[LDA] Ni5Si2 in #66, neutral Ni vacancy (V_Ni) (12-fold site), 28-atom simulation cell: density of states within about 0.4 eV of the Fermi level = 0.568 states/eV per atom